Simulation summary

[r2SCAN] amorphous In-Zn-O with In:Zn = 1:5, O atom (bonded to 4 Zn; 2.64 Å from the defect) at interstitial H (charge -1; as H on metal; nearest metals Zn at 1.7 Å, Zn at 1.7 Å, Zn at 2.1 Å, Zn at 2.6 Å and In at 3.1 Å) (remark: not checked against measurements; a learned potential made the glass; usually not the lowest form at this charge; without the cell's charged background, about 0.2 eV higher per unit of positive charge; with the core hole its sign may differ): initial-state chemical shift of the O 1s binding energy from its mean in the defect-free film = 0.17 eV, change in the atom's initial-state O 1s binding energy on introducing the defect = -0.02 eV
[r2SCAN] amorphous Ga-Zn-O with Ga:Zn = 1:5, O atom (bonded to 1 Ga and 2 Zn; to 1 Ga and 3 Zn without the defect; 3.49 Å from the defect) at interstitial H (charge -1; as a hydroxyl; nearest metals Ga at 2.4 Å, Zn at 2.6 Å, Zn at 2.7 Å, Zn at 2.8 Å and Zn at 2.8 Å) (remark: not checked against measurements; a learned potential made the glass; metals trap two of the electrons, and in HSE06 such forms are almost never as stable as charge +1; includes a lasting rearrangement of the glass; without the cell's charged background, about 0.2 eV higher per unit of positive charge; with the core hole its sign may differ): initial-state chemical shift of the O 1s binding energy from its mean in the defect-free film = -0.27 eV, change in the atom's initial-state O 1s binding energy on introducing the defect = -0.49 eV
[r2SCAN] amorphous Ga-Zn-O with Ga:Zn = 5:1, O atom (bonded to 3 Ga; 3.00 Å from the defect) at an O vacancy with one H 2.4 Å away (charge -1; as H on metal; the missing O was bonded to 2 Ga and 1 Zn; the metals nearest to the vacant site are Ga at 1.5 Å, Zn at 1.7 Å, Ga at 2.1 Å, Ga at 2.6 Å and Ga at 2.9 Å) (remark: not checked against measurements; a learned potential made the glass; metals trap two of the electrons; without the cell's charged background, about 0.2 eV higher per unit of positive charge; with the core hole its sign may differ): initial-state chemical shift of the O 1s binding energy from its mean in the defect-free film = -0.02 eV, change in the atom's initial-state O 1s binding energy on introducing the defect = 0.09 eV
[r2SCAN] amorphous In-Ga-Zn oxide (In:Ga:Zn = 1:3:2), O atom (neighbours Ga at 1.93 Å (which has 5 O), Ga at 1.99 Å (5 O), Ga at 2.03 Å (4 O), In at 2.28 Å (5 O); 2.35 Å from the defect) at an O vacancy (charge 0; the missing O was bonded to 1 In and 2 Ga; nearest metals Ga at 1.6 Å, Ga at 1.8 Å, In at 2.5 Å, Ga at 3.0 Å and Zn at 3.2 Å) (remark: not checked against measurements; a learned potential made the glass; with the core hole its sign may differ): initial-state chemical shift of the O 1s binding energy from its mean in the defect-free film = 0.50 eV, change in the atom's initial-state O 1s binding energy on introducing the defect = 0.46 eV
[r2SCAN] amorphous InGaZnO4 (cooled at 3 K/ps), O atom (neighbours Zn at 1.97 Å (which has 4 O), In at 2.15 Å (5 O), In at 2.18 Å (3 O), Zn at 2.27 Å (5 O); 3.51 Å from the defect) at an O vacancy holding one H (charge -1; as H on metal; the missing O was bonded to 1 In, 1 Ga and 1 Zn; nearest metals Ga at 1.6 Å, In at 1.9 Å, Zn at 1.9 Å, Ga at 3.2 Å and In at 3.5 Å) (remark: not checked against measurements; a learned potential made the glass; metals trap two of the electrons, and in HSE06 such forms are almost never as stable as charge +1; includes a lasting rearrangement of the glass; without the cell's charged background, about 0.2 eV higher per unit of positive charge; with the core hole its sign may differ): initial-state chemical shift of the O 1s binding energy from its mean in the defect-free film = -0.20 eV, change in the atom's initial-state O 1s binding energy on introducing the defect = -0.47 eV
[r2SCAN] amorphous In-Ga-O with In:Ga = 1:2, O atom (bonded to 3 Ga; 3.84 Å from the defect) at an O vacancy holding two H (charge +2; as one H on metal and a hydroxyl; the missing O was bonded to 2 Ga; nearest metals Ga at 1.8 Å, Ga at 2.0 Å, Ga at 2.7 Å, In at 3.3 Å and In at 3.5 Å) (remark: not checked against measurements; a learned potential made the glass; without the cell's charged background, about 0.2 eV higher per unit of positive charge; with the core hole its sign may differ): initial-state chemical shift of the O 1s binding energy from its mean in the defect-free film = 0.28 eV, change in the atom's initial-state O 1s binding energy on introducing the defect = 0.01 eV
[r2SCAN] amorphous In-Zn-O with In:Zn = 1:2, O atom (bonded to 1 In and 3 Zn; 3.21 Å from the defect) at interstitial H (charge -1; as a hydroxyl; nearest metals Zn at 2.7 Å, In at 2.7 Å, Zn at 2.8 Å, Zn at 3.1 Å and Zn at 3.1 Å) (remark: not checked against measurements; a learned potential made the glass; it may ionize in a larger cell; metals trap two of the electrons, and in HSE06 such forms are almost never as stable as charge +1; includes a lasting rearrangement of the glass; without the cell's charged background, about 0.2 eV higher per unit of positive charge; with the core hole its sign may differ): initial-state chemical shift of the O 1s binding energy from its mean in the defect-free film = -0.18 eV, change in the atom's initial-state O 1s binding energy on introducing the defect = -0.19 eV
[r2SCAN] amorphous mixed oxide of indium, gallium and zinc in the atomic proportions 3:2:1, O atom (bonded to 3 In and 1 Ga; to 2 In and 1 Ga without the defect; 3.89 Å from the defect) at an O vacancy (charge +2; the missing O was bonded to 3 In and 1 Zn; nearest metals In at 2.3 Å, In at 2.3 Å, Zn at 2.5 Å, In at 2.5 Å and Ga at 3.4 Å) (remark: not checked against measurements; a learned potential made the glass; includes a lasting rearrangement of the glass; without the cell's charged background, about 0.2 eV higher per unit of positive charge; with the core hole its sign may differ): initial-state chemical shift of the O 1s binding energy from its mean in the defect-free film = -0.16 eV, change in the atom's initial-state O 1s binding energy on introducing the defect = -0.01 eV
[r2SCAN] amorphous In-Zn-O with In:Zn = 5:1, O atom (bonded to 3 In and 1 Zn; 3.09 Å from the defect) at interstitial H (charge +1; as a hydroxyl; nearest metals Zn at 2.4 Å, In at 2.6 Å, In at 2.7 Å, In at 2.8 Å and Zn at 2.8 Å) (remark: not checked against measurements; a learned potential made the glass; without the cell's charged background, about 0.2 eV higher per unit of positive charge; with the core hole its sign may differ): initial-state chemical shift of the O 1s binding energy from its mean in the defect-free film = -0.17 eV, change in the atom's initial-state O 1s binding energy on introducing the defect = 0.01 eV
[r2SCAN] amorphous mixed oxide of indium, gallium and zinc in the atomic proportions 1:3:6, O atom (bonded to 1 In, 1 Ga and 1 Zn; 3.37 Å from the defect) at an O vacancy (charge 0; the missing O was bonded to 1 Ga and 3 Zn; nearest metals Ga at 1.4 Å, Zn at 1.7 Å, Zn at 1.8 Å, Zn at 2.5 Å and Zn at 3.5 Å) (remark: not checked against measurements; a learned potential made the glass; with the core hole its sign may differ): initial-state chemical shift of the O 1s binding energy from its mean in the defect-free film = -0.16 eV, change in the atom's initial-state O 1s binding energy on introducing the defect = -0.11 eV
[r2SCAN] amorphous mixed oxide of indium, gallium and zinc in the atomic proportions 3:1:2, O atom (bonded to 3 In and 2 Zn; 3.73 Å from the defect) at interstitial H (charge -1; as a hydroxyl; nearest metals Zn at 2.6 Å, In at 2.8 Å, Ga at 2.8 Å, In at 2.8 Å and Zn at 2.9 Å) (remark: not checked against measurements; a learned potential made the glass; it may ionize in a larger cell; metals trap two of the electrons, and in HSE06 such forms are almost never as stable as charge +1; without the cell's charged background, about 0.2 eV higher per unit of positive charge; with the core hole its sign may differ): initial-state chemical shift of the O 1s binding energy from its mean in the defect-free film = 0.36 eV, change in the atom's initial-state O 1s binding energy on introducing the defect = 0.22 eV
[r2SCAN] amorphous In-Zn-O with In:Zn = 2:1, O atom (bonded to 2 In and 2 Zn; 3.21 Å from the defect) at an O vacancy holding one H (charge -1; as H on metal; the missing O was bonded to 3 In; nearest metals In at 1.9 Å, In at 2.0 Å, In at 2.7 Å, Zn at 3.0 Å and Zn at 3.1 Å) (remark: not checked against measurements; a learned potential made the glass; it may ionize in a larger cell; metals trap two of the electrons, and in HSE06 such forms are almost never as stable as charge +1; without the cell's charged background, about 0.2 eV higher per unit of positive charge; with the core hole its sign may differ): initial-state chemical shift of the O 1s binding energy from its mean in the defect-free film = -0.11 eV, change in the atom's initial-state O 1s binding energy on introducing the defect = -0.19 eV
[r2SCAN] amorphous mixed oxide of indium, gallium and zinc in the atomic proportions 2:3:1, O atom (bonded to 3 In and 1 Ga; 3.80 Å from the defect) at interstitial H (charge -1; as H on metal; nearest metals In at 1.8 Å, Ga at 1.9 Å, In at 2.5 Å, Zn at 2.6 Å and In at 3.2 Å) (remark: not checked against measurements; a learned potential made the glass; usually not the lowest form at this charge; without the cell's charged background, about 0.2 eV higher per unit of positive charge; with the core hole its sign may differ): initial-state chemical shift of the O 1s binding energy from its mean in the defect-free film = 0.99 eV, change in the atom's initial-state O 1s binding energy on introducing the defect = 0.01 eV
[r2SCAN] amorphous Ga-Zn-O with Ga:Zn = 2:1, O atom (bonded to 2 Ga and 1 Zn; 2.76 Å from the defect) (the higher in shift of 2 such) at an O vacancy with one H 3.6 Å away (charge -1; as H on metal; the missing O was bonded to 2 Ga and 1 Zn; the metals nearest to the vacant site are Ga at 1.5 Å, Ga at 1.6 Å, Zn at 2.1 Å, Ga at 3.2 Å and Ga at 3.2 Å) (remark: not checked against measurements; a learned potential made the glass; metals trap two of the electrons; includes a lasting rearrangement of the glass; without the cell's charged background, about 0.2 eV higher per unit of positive charge; with the core hole its sign may differ): initial-state chemical shift of the O 1s binding energy from its mean in the defect-free film = -0.08 eV, change in the atom's initial-state O 1s binding energy on introducing the defect = 0.06 eV
[r2SCAN] am-In2O3, O atom (bonded to 4 In; 2.81 Å from the defect) at interstitial H (charge -1; as a hydroxyl; nearest metals In at 2.5 Å, In at 2.6 Å, In at 2.8 Å, In at 2.8 Å and In at 3.0 Å) (remark: not checked against measurements; a learned potential made the glass; it may ionize in a larger cell; metals trap two of the electrons, and in HSE06 such forms are almost never as stable as charge +1; includes a lasting rearrangement of the glass; without the cell's charged background, about 0.2 eV higher per unit of positive charge; with the core hole its sign may differ): initial-state chemical shift of the O 1s binding energy from its mean in the defect-free film = 0.14 eV, change in the atom's initial-state O 1s binding energy on introducing the defect = -0.33 eV
[r2SCAN] amorphous mixed oxide of indium, gallium and zinc in the atomic proportions 1:4:1, O atom (neighbours Ga at 1.86 Å (which has 4 O), In at 2.05 Å (5 O), In at 2.16 Å (5 O)), non-defective cell, melt-quench realization 7 (remark: not checked against measurements; a learned potential made the glass): initial-state chemical shift of the O 1s binding energy from its mean in the defect-free film = 0.17 eV